Computed values

compound & symmetry & system & functional & remark & result \\
\hline
zinc-blende CdS & F-43m & Hf substituting for Cd, 1 in 16 & DFT (r2SCAN) & doubtful: the moment doesn't fit the electron count, so bands are partly filled on this k-mesh & total magnetic moment per cell 1.037 μB; largest local spin magnetic moment μ_spin 0.404 μB \\
orthorhombic SnHgAg₂S₂Se₂ & Fmm2, no. 42 & substitutional As impurity at the S site, x_As = 25% & hybrid DFT (HSE06) & doubtful & total magnetic moment per cell 0.000 μB; largest local spin magnetic moment μ_spin 0.000 μB \\
trigonal Bi₂Se₂ClI & P3m1, no. 156 & substitutional Ti impurity at the Bi site (6-fold site), on 1 of 8 sublattice sites & rVV10 & - & total magnetic moment per cell 1 μB; largest local spin magnetic moment μ_spin 0.854 μB \\
Mn₂TiS₆ & - & neutral Mn vacancy in a sheet, periodic cell with 27 atoms & DFT (r2SCAN) & - & total magnetic moment per cell 15 μB; largest local spin magnetic moment μ_spin 3.284 μB \\
trigonal ZnCd₅S₅Te & P3m1, no. 156 & neutral Cd vacancy (site 5 of 5), periodic cell with 36 atoms & r2SCAN+D4 & doubtful & total magnetic moment per cell 0.125 μB; largest local spin magnetic moment μ_spin 0.026 μB \\
monoclinic TaLi₃O₄ & C2/m, no. 12 & neutral Ta vacancy, periodic cell with 48 atoms & PBEsol+SOC & - & total magnetic moment per cell 4.993 μB; largest local spin magnetic moment μ_spin 0.839 μB; magnitude of the largest atomic orbital magnetic moment 0.012 μB \\
monoclinic KCsO₂ & C2/c, no. 15 & neutral K vacancy, periodic cell with 32 atoms & DSH & - & total magnetic moment per cell 1 μB \\
TeO3 & R-3c & Zn substituting for Te, 1 in 8 & r2SCAN+D3(BJ) & - & total magnetic moment per cell 4 μB; largest local spin magnetic moment μ_spin 0.492 μB \\
monoclinic NbTeBr₃ & P2/c, no. 13 & neutral Nb-on-Te antisite, periodic cell with 40 atoms & rVV10 & - & total magnetic moment per cell 1 μB; largest local spin magnetic moment μ_spin 0.312 μB \\
monoclinic Ag₂KCs₃Sb₂ & Pm, no. 6 & neutral Sb vacancy (9-fold site), periodic cell with 32 atoms & DFT (LDA) & doubtful & total magnetic moment per cell 0.476 μB; largest local spin magnetic moment μ_spin 0.008 μB \\
reidite (ZrSiO₄) & - & substitutional Ru impurity at the Zr site, on 1 of 4 sublattice sites & r2SCAN+rVV10 & - & total magnetic moment per cell 2 μB; largest local spin magnetic moment μ_spin 1.347 μB \\
CrNbCN & R3m & neutral N-on-C antisite, 28-atom cell & HSE03 & - & total magnetic moment per cell 13.15 μB; largest local spin magnetic moment μ_spin 2.447 μB \\